potassium manganese indium bromide (K2MnInBr6) [P-1]; r²SCAN+U+rVV10; formation energy relative to the convex hull 59 meV per atom; mass density 3.88 g/cc
indium plutonium fluoride (InPuF6) [Fm-3m]; r2SCAN; spacing between the uppermost valence band and the next one of like spin 0.23 eV
intermetallic LaZrSn [I4/mmm]; r2SCAN; imaginary part of the interband dielectric function at 3 eV 12; imaginary part of the interband dielectric function at 5 eV 8.2
Pd2PtSe4 [Imma]; r2SCAN; DOS at E_F 0.35 per eV per atom